Computed values

According to RPBE, germanium(II) telluride (GeTe) (R3m, rhombohedral) (polar rhombohedral structure, in tension along [10-1-1], other stresses relaxed) (remark: not checked against measurements; the functionals may not fail in the same way) has an engineering tensile strain at peak stress of 7.5 %.
At the RPBE level, the isolated Pt adatom on Ag(111) at an A step (square microfacet) (remark: the same calculation in r2SCAN+rVV10 missed its lab check on barriers; the adatom is metastable, as it's lower once it enters or rearranges the surface) shows an upper-terrace diffusion barrier (hopping) of 0.085 eV, a hop barrier for an adatom attached at the step's foot, moving along the step of 0.503 eV, a barrier for adatom descent by rolling over the step edge, from the upper-edge site of 0.818 eV, an Ehrlich–Schwöbel barrier via hopping (saddle-point energy at the step minus that on the terrace) of 0.624 eV, a descent saddle-point energy for the exchange mechanism, relative to the upper-edge adsorption site of 0.092 eV and an ESB for descent by exchange (descent transition state relative to terrace transition state) of -0.102 eV.
According to rev-vdW-DF2, a 6-atom Co cluster on bare GaN(10-10) (lowest form found, unreacted with the surface) (remark: the same calculation in r2SCAN+rVV10 missed its lab check; the intact adatom is only metastable) has an E_b/n relative to isolated adatoms (positive = attractive) of 1.03 eV and an E_detach (one atom to an isolated adatom) of 1.23 eV.
According to r²SCAN on r²SCAN+rVV10 geometries, an Al atom (bonded to 3 Cl, and to 3 O of the surface) of intact adsorbed AlCl3 on AlN(0001) surface with 3/4 of the topmost Al atoms terminated by OH and the remaining 1/4 by H2O (coverage 1.00 per nm²) (remark: the slab has an unscreened polarization field; the surface is metastable, as it has a lower form; a bond of the surface opens) has a Bader charge on Al in the ground state of 2.48 e, a Bader charge on Al in the core-hole state, including the charge of the hole of 2.72 e and a Bader electrons gained by the adsorbate upon core-hole creation (overestimates the charge transfer) of 0.28.
At the DD-r²SCAN level, an Y vacancy in cubic yttrium sesquioxide (Ia-3, cubic) (on the Y site with 6 O neighbours at a mean 2.28 Å, net spin 3 μB at charge +2 and 2 μB at charge +1) (remark: the spin is unsure; the host also self-traps holes; such barriers missed their lab check, and real ones can be far lower) shows a non-radiative hole-capture barrier by Marcus theory, starting from charge state +1 of 0.00 eV.
According to DD-PBE0 on HSE06 geometries, Ti-site Mn in anatase titanium(IV) oxide (charge -1, spin 2, about D2d symmetry, nucleus: Mn with 6 O at 1.90 to 2.02 Å, part of the defect and with the most spin) (remark: not checked against measurements) has a ⁵⁵Mn quadrupole coupling constant C_Q of 43.5 MHz.
According to HSE06, O-site Cl paired with Ga-site Ca in β-gallium sesquioxide (charge +1, spin 1/2, on the O site with 3 Ga at a mean 1.91 Å and the Ga site with 6 O at a mean 2.00 Å, about C1 symmetry, nucleus: Ca with 5 O at 2.11 to 2.36 Å and 1 Cl at 2.55 Å, part of the defect, 2.36 Å from the atom with the most spin) has a Voronoi spin population of the atom of -0.003 electrons, a s-orbital spin population in the atom's PAW sphere of -0.001 electrons and an atomic d spin population ρ_d (PAW sphere) of -0.002 electrons.
According to r²SCAN on a learned potential's geometries, an extra Cl atom in amorphous Ta75Si25 (mean over cells) (remark: a learned potential made the glass; too high, as those sites weren't relaxed in DFT) has a median excess energy of the other sites over the most stable one of 1.94 eV.
At the HSE06-D3(BJ)//r²SCAN+rVV10 level, the reaction O-SiH2(NEt2)* + N2H4 → O-SiH2(NHNH2)* + HNEt2 (co-reactant's ligand exchange; following O-H* + SiH2(NEt2)2 → O-SiH2(NEt2)* + HNEt2; the grafted Si is bonded to one O of the surface) on α-cristobalite SiO2(101) surface with 4.9 single silanol groups/nm² (1.63 nm² cell) (remark: r2SCAN+rVV10 missed its lab check on barriers; a higher saddle may lie on the way) shows an activation energy from the adsorbed state of 0.83 eV, a transition state energy E_TS referenced to the non-interacting reactants of -0.05 eV and an effective activation barrier E_eff (maximum height of any state above any preceding state, desorption included) of 0.99 eV.
According to HSE06 on r²SCAN geometries, an In atom (bonded to 6 O; 3.00 Å from the defect) at interstitial H (charge +1; as a hydroxyl; nearest metals In at 2.3 Å, In at 2.5 Å, In at 2.8 Å, In at 2.8 Å and In at 2.8 Å) in amorphous In-Ga oxide (In:Ga = 2:1) (remark: such values missed their lab check, which had only other elements; a learned potential made the glass) has a ¹¹⁵In nuclear quadrupole coupling constant (C_Q) of 200 MHz.
At the HSE06 level, an As vacancy paired with Ga-site Be in zinc blende gallium monoarsenide (F-43m, cubic) (charge -1, spin 1/2, about Cs symmetry, nucleus: Ga with 4 As at 2.45 to 2.46 Å, 4.14 Å from the atom with the most spin) (remark: this charge is never the stable one; the isotropic part lacks core polarization) shows a smallest-magnitude principal value of the ⁶⁹Ga hyperfine tensor of 117 MHz, a gallium-69 hyperfine parameter along the principal axis of second-strongest coupling of 119 MHz and a ⁶⁹Ga A-tensor eigenvalue of largest magnitude of 135 MHz.
According to B2GP-PLYP-D3(BJ)//ωB97X-D3(BJ), the gas-phase dissociative electron attachment e⁻ + LaH(NMe2)2 → LaH(NMe2) + NMe2⁻ (remark: not checked against measurements) has a thermodynamic threshold (T = 0 K) of 3.14 eV.